Simulation summary

PBE run on tetragonal ScMgBiSb (scandium magnesium bismuth antimonide) (No. 129), constrained to the LaMgBiSb lattice finished: density of states within about 0.2 eV of the Fermi energy = 0.622 states/eV per atom
PBE run on rhombohedral CsNaPb₂F₆ (cesium sodium lead fluoride) (No. 146) finished: calculated Eg^dir = 3.964 eV
PBEsol run on tetragonal Sr₂ScTaO₆ (strontium scandium tantalum oxide) (No. 123), +5.4% shear, axes [110] and [001] finished: calculated band-gap energy = 1.36 eV
SevenNet-0 (machine-learned potential) run on monoclinic WMn₃Co₄P₄ (tungsten manganese cobalt phosphide) (No. 6), under biaxial strain of +2.25% in the (100) plane finished: average volume per atom = 11.7 Å³/atom
r2SCAN run on tetragonal lanthanum tantalate (LaTaO₄) (No. 115), constrained to the YTaO₄ lattice finished: harmonic mean of the directional hole effective masses = 1.129 m_0
PBE run on orthorhombic In₄P₃As (No. 38) finished: E_f = -0.24 eV atom⁻¹
PBE run on monoclinic Au-Zn compound Au₇Zn (No. 10) finished: density of states within about 0.2 eV of the Fermi energy = 0.287 states/eV per atom
SevenNet-0 (machine-learned potential) run on hexagonal Sc₂YAlO₆ (scandium yttrium aluminum oxide) (No. 187) (remark: without LO-TO splitting) finished: maximum zone-center phonon frequency (no LO-TO splitting) = 820 cm⁻¹
PBE run on CoCuSnBi (P3m1) finished: E_f = 0.08 eV atom⁻¹
PET-MAD-S 1.6 (machine-learned potential) run on trigonal Ta₄CN (No. 149), under biaxial strain of +1.6% in the (112̄0) plane finished: strain energy Es = 8.681 meV/atom, average in-plane normal stress (+ tensile, − compressive) = 6.398 GPa
PET-MAD-S 1.6 (machine-learned potential) run on Y2PCl3 (P4/mmm), -4.5% biaxial strain in the (100) plane finished: average volume per atom = 24.9 Å³/atom
PET-OMAD-S (machine-learned potential) run on monoclinic Ti₃VSi₄ (titanium vanadium silicide) (No. 6) finished: E_f = -0.76 eV atom⁻¹
PBEsol run on orthorhombic SnSi₃ (tin silicide) (No. 42) finished: average volume per atom = 24.5 Å³/atom
GW (G0W0@PBEsol) run on rhombohedral MoSTe (No. 160), under biaxial strain of -1.2% in the (0001) plane finished: calculated band-gap energy = 0.70 eV
PET-OMat-S (machine-learned potential) run on cubic NaLiMn₄S₈ (sodium lithium manganese sulfide) (No. 216), under biaxial strain of -1% in the (110) plane finished: average volume per atom = 18.4 Å³/atom
LDA run on Nb5Si3 (P63/mcm), -3% biaxial strain in the (11-20) plane (remark: doubtful: the average over energy may be far from the value at the Fermi level itself, and can even change the other way) finished: density of states within about 0.4 eV of the Fermi energy = 0.671 states/eV per atom
PBE run on tetragonal CdZn₄Se₅ (cadmium zinc selenide) (No. 119), under biaxial strain of +2.4% in the (001) plane finished: cell length a = 4.210 Å, lattice parameter c = 28.45 Å, ρ = 5.063 g/cm^3, average nearest-neighbor distance = 2.525 Å, min. Cd–1NN distance = 2.669 Å, distance from Cd to its farthest first-shell neighbor = 2.669 Å
MACE-MPA-0 (machine-learned potential) run on B4P2AsSb (Pmm2) (remark: without LO-TO splitting) finished: maximum zone-center phonon frequency (no LO-TO splitting) = 553 cm⁻¹
LDA run on orthorhombic ZrTa₃Si₄ (zirconium tantalum silicide) (No. 25), at 4 gigapascals finished: density of states within about 0.2 eV of the Fermi energy = 0.460 states/eV per atom
PBEsol run on tetragonal ScNbS₄ (scandium niobium sulfide) (No. 82) finished: ρ = 2.764 g/cm^3, average nearest-neighbor distance = 2.300 Å, cell length a = 5.558 Å, lattice parameter c = 10.35 Å, ⟨dNN⟩ (Sc site, 4-fold coordination) = 2.440 Å
PBEsol run on wadsleyite (magnesium orthosilicate) finished: distance from Mg to its farthest first-shell neighbor = 2.124 Å
PW91 run on trigonal Ru-Ir-Co compound RuIr₂Co₃ (No. 156) finished: density of states within about 0.2 eV of the Fermi energy = 1.069 states/eV per atom, spin polarization ratio near the Fermi energy = -8.93 %, max. atomic spin moment ms = 1.769 Bohr magnetons
EAM (force field) run on orthorhombic Fe-Co-Pt-Ni compound Fe₂CoPt₃Ni₂ (No. 47) finished: average volume per atom = 12.2 Å³/atom
r2SCAN run on orthorhombic InFe₃Ga₂O₉ (indium iron gallium oxide) (No. 63) finished: net magnetization = 0.00 Bohr magnetons per atom
PBEsol run on cubic GeAsO₃ (No. 225) finished: ρ = 5.632 g/cm^3, average nearest-neighbor distance = 2.040 Å, cell length a = 7.726 Å, ⟨dNN⟩ (Ge site, 12-fold coordination) = 2.733 Å
HSEsol run on Sn4S5Se3, sheet, -1% uniaxial strain in its plane, at right angles to a shortest lattice vector (remark: doubtful) finished: valence band maximum below the vacuum level = 6.60 eV
PBEsol run on trigonal YSc₂N₃ (yttrium scandium nitride) (No. 164) finished: E_f = -1.98 eV atom⁻¹
PET-OMat-S (machine-learned potential) run on W3CP2 (R32) (remark: without LO-TO splitting) finished: maximum zone-center phonon frequency (no LO-TO splitting) = 471 cm⁻¹
PBEsol run on Ba4ZrTiSn2O12 (I4/mmm), -1% biaxial strain in the (100) plane finished: lattice parameter c = 16.23 Å, ρ = 6.782 g/cm^3, average nearest-neighbor distance = 2.190 Å, min. Ti–1NN distance = 1.960 Å, distance from Ti to its farthest first-shell neighbor = 1.993 Å, perpendicular strain ε⊥ along the (100) normal = 0.643 %
PBEsol run on Zn3TeO6 (R3) finished: harmonic mean of the directional hole effective masses = 2.049 m_0
PBEsol+D3(BJ) run on stishovite (silicon dioxide) (No. 136) finished: E − E(P6322) = -186.3 meV/atom
revPBE run on rhombohedral InAlN₂ (indium aluminum nitride) (No. 160), at 6 gigapascals finished: average volume per atom = 13.0 Å³/atom